First-principles data

When PrNiH₃ in Cmcm (compare: mixture) is calculated with LDA against the same mixture, the LDA energy relative to the mixture of competing phases is 69 meV atom⁻¹.